DFT results

rev-vdW-DF2 predicts that the Si-terminated tetragonal WSi2(112) surface with one Si atom at 0.5 Å depth replaced by Al has a height h of Al above the top atoms of the bare surface of -0.34 Å, an off-site displacement of Al of 0.18 Å, a nearest Al–Si separation of 2.58 Å, a nearest Al–W separation of 2.72 Å, a Bader charge on Al of 1.36 e and a largest shift in a host atom's position of 0.15 Å.

rev-vdW-DF2 gives a substitutional Al impurity at a lattice site 2.5 Å beneath the (110) surface of Cu a height h of Al above the top atoms of the bare surface of -2.46 Å, an off-site displacement of Al of 0.01 Å, a nearest Al–Cu separation of 2.48 Å, a Bader charge on Al of 1.57 e and a largest shift in a host atom's position of 0.03 Å.

rev-vdW-DF2 gives Al in place of one Si atom in the top plane of the Si-terminated MnP-type RhSi(011) surface (b < a < c setting) a height h of Al above the top atoms of the bare surface of 0.16 Å, an off-site displacement of Al of 0.16 Å, a nearest Al–Rh separation of 2.46 Å, a nearest Al–Si separation of 2.58 Å, a Bader charge on Al of 1.53 e and a largest shift in a host atom's position of 0.09 Å.

rev-vdW-DF2 predicts that Al in place of one Si atom 2.7 Å below the Si-terminated hexagonal MoSi2(10-11) surface has a height h of Al above the top atoms of the bare surface of -2.74 Å, an off-site displacement of Al of 0.03 Å, a nearest Al–Si separation of 2.57 Å, a nearest Al–Mo separation of 2.58 Å, a Bader charge on Al of 1.64 e and a largest shift in a host atom's position of 0.07 Å.

rev-vdW-DF2 predicts that Al in place of one N atom in the top plane of the N-terminated ε-TaN(10-11) surface (Al relaxes off the site) (remark: metastable, as the impurity lies lower away from the site) has a height h of Al above the top atoms of the bare surface of 0.91 Å, an off-site displacement of Al of 1.98 Å, a nearest Al–N separation of 2.02 Å, a Bader charge on Al of 0.40 e and a largest shift in a host atom's position of 0.12 Å.

rev-vdW-DF2 predicts that the NiSi(010) slab with one Al atom substituted at the Si site 3.3 Å below its Ni/Si-terminated surface (b < a < c setting) (remark: run without spin, though it may be magnetic) has a height h of Al above the top atoms of the bare surface of -3.27 Å, an off-site displacement of Al of 0.08 Å, a nearest Al–Ni separation of 2.37 Å, a nearest Al–Si separation of 2.70 Å, a Bader charge on Al of 1.77 e and a largest shift in a host atom's position of 0.15 Å.

rev-vdW-DF2 predicts that Al in place of one Sc atom 2.6 Å below the Al/Sc-terminated Al3Sc(111) surface has a height h of Al above the top atoms of the bare surface of -2.41 Å, an off-site displacement of Al of 0.18 Å, a r(Al–Al) to the nearest neighbouring Al atom of 2.85 Å, a Bader charge on Al of 0.08 e and a largest shift in a host atom's position of 0.06 Å.

rev-vdW-DF2 gives Al in place of one Si atom 4.4 Å below the Co/Si-terminated CoSi(100) surface a height h of Al above the top atoms of the bare surface of -4.38 Å, an off-site displacement of Al of 0.02 Å, a nearest Al–Co separation of 2.37 Å, a nearest Al–Si separation of 2.71 Å, a Bader charge on Al of 1.99 e and a largest shift in a host atom's position of 0.08 Å.

rev-vdW-DF2 gives Al in place of one Mo atom in the top plane of the stepped Mo(321) surface a height h of Al above the top atoms of the bare surface of 0.13 Å, an off-site displacement of Al of 0.14 Å, a nearest Al–Mo separation of 2.71 Å, a Bader charge on Al of 0.51 e and a largest shift in a host atom's position of 0.08 Å.

rev-vdW-DF2 predicts that substitutional Al at the Co site 3.8 Å below the Si-terminated CoSi2(111) surface has a height h of Al above the top atoms of the bare surface of -3.64 Å, an off-site displacement of Al of 0.14 Å, a nearest Al–Si separation of 2.50 Å, a Bader charge on Al of 1.61 e and a largest shift in a host atom's position of 0.37 Å.

rev-vdW-DF2 predicts that one Al dopant at a first-layer Nb lattice site of the Nb(110) slab has a height h of Al above the top atoms of the bare surface of 0.03 Å, an off-site displacement of Al of 0.03 Å, a nearest Al–Nb separation of 2.83 Å, a Bader charge on Al of -0.16 e and a largest shift in a host atom's position of 0.11 Å.

rev-vdW-DF2 predicts that substitutional Al at a top-layer Si site of the Si/Ti-terminated Ti5Si3(0001) surface has a height h of Al above the top atoms of the bare surface of 0.39 Å, an off-site displacement of Al of 0.40 Å, a nearest Al–Ti separation of 2.67 Å, a Bader charge on Al of -0.72 e and a largest shift in a host atom's position of 0.22 Å.

rev-vdW-DF2 predicts that Al in place of one Si atom 3.1 Å below the Ni-terminated δ-Ni2Si(100) surface (axes b < a < c) has a height h of Al above the top atoms of the bare surface of -3.09 Å, an off-site displacement of Al of 0.03 Å, a nearest Al–Ni separation of 2.36 Å, a Bader charge on Al of 1.82 e and a largest shift in a host atom's position of 0.09 Å.

rev-vdW-DF2 predicts that Al in place of one Ir atom 0.3 Å below the Al/Ir-terminated IrAl(110) surface has a height h of Al above the top atoms of the bare surface of 0.05 Å, an off-site displacement of Al of 0.30 Å, a nearest Al–Ir separation of 2.56 Å, a r(Al–Al) to the nearest neighbouring Al atom of 2.83 Å, a Bader charge on Al of 1.36 e and a largest shift in a host atom's position of 0.46 Å.

rev-vdW-DF2 predicts that substitutional Al at the Mo site 0.6 Å below the Si-terminated Mo3Si(110) surface has a height h of Al above the top atoms of the bare surface of -0.53 Å, an off-site displacement of Al of 0.14 Å, a nearest Al–Si separation of 2.62 Å, a nearest Al–Mo separation of 2.64 Å, a Bader charge on Al of 1.42 e and a largest shift in a host atom's position of 0.06 Å.

rev-vdW-DF2 predicts that one Al dopant at a first-layer Rh lattice site of the Rh(110) slab has a height h of Al above the top atoms of the bare surface of -0.03 Å, an off-site displacement of Al of 0.03 Å, a nearest Al–Rh separation of 2.59 Å, a Bader charge on Al of 1.55 e and a largest shift in a host atom's position of 0.04 Å.

rev-vdW-DF2 gives a substitutional Al impurity at a lattice site 2.2 Å beneath the (0001) surface of Ti (remark: magnetic, but relaxed without spin) a height h of Al above the top atoms of the bare surface of -2.27 Å, an off-site displacement of Al of 0.11 Å, a nearest Al–Ti separation of 2.74 Å, a Bader charge on Al of -0.90 e and a largest shift in a host atom's position of 0.11 Å.

rev-vdW-DF2 gives one Al dopant at a first-layer Ru lattice site of the Ru(10-10) slab a height h of Al above the top atoms of the bare surface of 0.08 Å, an off-site displacement of Al of 0.08 Å, a nearest Al–Ru separation of 2.63 Å, a Bader charge on Al of 1.40 e and a largest shift in a host atom's position of 0.06 Å.